Simulation summary

We ran PET-MAD-S 1.6 (machine-learned potential) on orthorhombic ordered Mo0.5W2.5Al4 (Cmmm) (remark: doubtful: the cell and its end members may not have kept one structure) and found that its energy of mixing from W3Al4 and Mo3Al4 in the I4/mmm structure is -10.97 meV/atom.